crystal; space group; system; method; remark; Rh-rich equilibrium activation enthalpy of diffusion via V_Rh, with its most stable site as the zero of energy [eV]; Q (V_Rh mechanism, equilibrium, Al-rich, from the most stable site) [eV]
RhAl; Pm-3m; Mg impurity, rich limits from the elemental reference phases or the onset of spontaneous vacancy formation, neglecting secondary compound phases; r2SCAN; "this method missed its lab check; this route is in doubt"; 9.61; 4.26